Calculated properties

* BaCu2Si in R-3m, neutral Si vacancy, 32-atom cell: DFT-r2SCAN mean outward relaxation of the nearest neighbours around the defect 0.024 angstrom, largest displacement magnitude among host-lattice atoms 0.093 angstrom
* tetragonal BeAg2SnTe4 in I-42m, no. 121, (100) facet, 6.1 Å slab: DFT-HSE06 (remark: doubtful: it includes the strain energy of another functional's geometry) surface energy per unit area 0.40 J/m^2